Computed values

## hexagonal Ni3Sn, -1.6% biaxial strain in the (10-10) plane
DFT-HSE06 results
density of states within about 0.2 eV of the Fermi level: 0.321 states/eV per atom
energy relative to the unstrained cell: 6.746 meV/atom
mean in-plane stress, positive in tension: -5.541 GPa

## zirconium cobalt nickel silicide (ZrCoNiSi2) (I-4m2, No. 119), +2% uniaxial strain along [001], other dimensions held
DFT-r2SCAN results
density of states within about 0.2 eV of the Fermi level: 0.404 states/eV per atom
spin polarisation near the Fermi level: 6.92 %
largest spin moment on one atom: 0.996 μB
energy relative to the unstrained cell: 5.161 meV/atom
uniaxial stress, positive in tension: 5.900 GPa

## intermetallic NiPt2Pd (P4/mmm, No. 123)
r2SCAN+SOC results
density of states within about 0.2 eV of the Fermi level: 0.846 states/eV per atom
largest spin moment on one atom: 1.016 μB
largest orbital moment on one atom, in size: 0.067 μB

## gold bismuth telluride (AuBiTe2) (R-3m, No. 166), on the lattice of InBiTe2
LDA (VWN) results
density of states within about 0.2 eV of the Fermi level: 0.489 states/eV per atom
mean Fermi velocity: 6.380 10⁵ m/s